* amorphous Ga2O3 containing an H_i defect, independent structural model 4 with 180 atoms: r²SCAN + transition-state theory (remark: a learned potential made the glass; not checked against measurements) DH/DD at 100 °C 2.0, DH/DD at 200 °C 1.7, DH/DD at 300 °C 1.6, DH/DD at 400 °C 1.6
* gas-phase dissociative ionization e⁻ + MgH(vinyl) → Mg(vinyl) + H⁺ + 2 e⁻: ωB97M-V//ωB97X-D3(BJ) (remark: not checked against measurements) thermochemical onset at 0 K 16.52 eV
* SiCl3 + F⁻ channel of DEA to gaseous SiFCl3: ωB97M-V//ωB97X-D3(BJ) (remark: not checked against measurements) thermochemical onset at 0 K 3.30 eV
* F_O in amorphous In-Zn oxide (In:Zn = 1:2), in place of an O atom that was bonded to two Zn (1.95, 1.98 Å) and two In (2.17, 2.28 Å): HSE06 (remark: a learned potential made the glass; not checked against measurements; one site in one model) (+/-) defect level below the bottom of the conduction band -1.25 eV